r²SCAN predicts that Nb4FeCu3 in P4/mmm has a density of states N(E) averaged over approximately E$_F$ ± 0.2 eV of 1.002 states/eV per atom.